acid-hydrolytic rupture of the Si–N linkage of Si(OH)3-NHSiH3 (a molecular model of silicon nitride) by H3O⁺ in aqueous media, 1 further explicit water, etchant at 1 mol/L, associative path by LC-ωPBE-D3(BJ)/SMD//B3LYP-D4 (remark: this method missed its lab check; with so few waters the barrier may be far off; ωB97M-V's Si-N barriers are far below those from measured etch rates) -> Gibbs free energy barrier at 25 °C (largest rise from the reactants or any preceding minimum) 26.3 kJ/mol, log10 of the pseudo-first-order Eyring rate constant per bond in s⁻¹ at 25 °C and 1 mol/L etchant 8.2
the aqueous cleavage of the Sn-O bond of Sn(OH)3-OIn(OH)2(H2O) (a cluster model of an oxide of In, Ga, Zn or Sn, such as IGZO or ITO) by HCl, 3 further explicit waters, etchant at 1 mol/L, its parts already together, a path on which the metal first binds the new group by r²SCAN-D4/SMD//B3LYP-D4 (remark: this method missed its lab check; the metal has fewer neighbors than in many solids, so may react far more easily than its film; the metal may hold too few waters; ωB97M-V's barriers on metals are below measured ones; forms with a further bridge, which can be much lower, were left out) -> Gibbs free energy barrier at 25 °C (largest rise from the reactants or any preceding minimum) 50.1 kJ/mol, log10 of the per-bond transition state theory rate in s⁻¹ at 25 °C with 1 M preformed etchant complex 4.0